| compound | symmetry | system | theory | remark | density of states within about 0.2 eV of the Fermi level [states/eV per atom] |
|---|---|---|---|---|---|
| NbRh5 | Cmmm | (100) surface, 3.8 Å film | DFT-r2SCAN | - | 1.726 |
| Sr2NiGe2 | C2/m | - | DFT-r2SCAN | - | 0.620 |
| Zr2AgIn | P4/mmm | (110) face, thickness t = 8.8 Å | DFT-PBEsol | doubtful | 1.127 |
| RhPdO2 delafossite | - | (10-10) face, thickness t = 3.5 Å | DFT-r2SCAN | - | 0.938 |
| Ta6Nb | R-3 | (10-11) face, thickness t = 8.2 Å | HSE12s | - | 0.991 |
| MgPd3Au3 | P63/m | (10-11) face, thickness t = 7.6 Å | WC | - | 0.340 |
| Ta3NbMn2 | P4/mmm | (110) face, thickness t = 8.7 Å | DFT (LDA) | - | 1.098 |
| CoCu3Al6 | P3m1 | - | r2SCAN+rVV10 | - | 0.174 |